DFT results

Q: What does PBE give for Lu12V3In2 (space group I4/mmm, no. 139)?
A: The ΔH_f is -0.01 eV per atom.